When Be on C's site next to interstitial H in C [Fd-3m] (charge -1, Cs symmetry, local vibrational mode: the 3rd highest of 3) is calculated with DFT (r2SCAN), the harm. freq. is 1410 1/cm and the harmonic vibrational frequency of the deuterated defect (H → D) is 1398 1/cm.